Compound  Symmetry  Theory  Hole mass (harmonic mean over directions) [m_e]  Shear modulus (Hill average) [GPa]  Young's modulus (Hill average) [GPa]  Highest zone-centre vibration of the computed cell [cm⁻¹]  Energy of mixing from InGa3TeSe3 and InAl3TeSe3 in the Cm structure [meV/atom]  Poisson's ratio (Hill average)
InAl2GaTeSe3  Cm  rVV10  0.239  14.39  36.71  346.8  -14.80  0.276